harmonic transition-state theory on RPBE//rev-vdW-DF2 predicts that the reaction cyclo[C(CHC)CCCHCHCH]* → CCHCHCHC(C)CHC* on Ru(10-11) (remark: the barrier may be far too high, as the path may not begin at the reactant's lowest pose) has a log10 k_fwd (s⁻¹) at 200 °C of 6.2, a log10 k_fwd (s⁻¹) at 300 °C of 7.5, a log10 k_fwd (s⁻¹) at 400 °C of 8.5 and a log10(k_rev/s⁻¹) at 300 °C of 3.6.
harmonic transition-state theory on RPBE//rev-vdW-DF2 gives the reaction MoF5* + BH2* → MoF4* + BH2F* on Mo(110) precovered with 23.2 B per nm² (slab cell with a surface area of 1.12 nm²) (remark: a ligand has nearly left the adsorbed molecule; an adsorbed state may be short-lived; the barrier may be too low, as DFT didn't follow the whole path; only an estimate, as no saddle converged; further bonds break past the saddle) a base-10 logarithm of the per-site forward rate constant in s⁻¹ at 200 °C and unit coverages of 2.4, a base-10 logarithm of the per-site forward rate constant in s⁻¹ at 300 °C and unit coverages of 4.1 and a base-10 logarithm of the per-site forward rate constant in s⁻¹ at 400 °C and unit coverages of 5.3.